DFT results

Mn12Ge2SnSi (Fm-3, cubic) by r2SCAN (remark: doubtful: the cells may be in different spin or electronic states, so their differences needn't come from the stated change) → mixing energy relative to Mn6GeSi and Mn6GeSn in the Pm-3 structure -51.56 meV per atom